[transition-state theory on optB88-vdW//r2SCAN+rVV10 (no better than guessing on published processes)] clean Mo(110) vs. a-Si₃N₄, σ(NH₂) = 4.3 nm⁻², σ(NH) = 4.3 nm⁻², initial uptake of MoCl5 after the inhibitor p-toluidine (100 Pa; a layer with a one-molecule gap in each cell wherever it stays), precursor at 10 Pa (remark: r2SCAN+rVV10 missed its lab check on sticking probabilities; first steps on ideal surfaces, not a film's selectivity; one patch of a glass that a learned potential made; the slab has a lower form; this approach missed its lab check on selectivity; uptake on Mo(110) may be too high; uptake on Si3N4 may be too high): orders of magnitude by which uptake on Mo(110) is faster than on Si₃N₄ at 250 °C = 0.0, orders of magnitude by which uptake on Mo(110) is faster than on Si₃N₄ at 400 °C = 0.0, orders of magnitude by which uptake on Mo(110) is faster than on Si₃N₄ at 550 °C = 0.4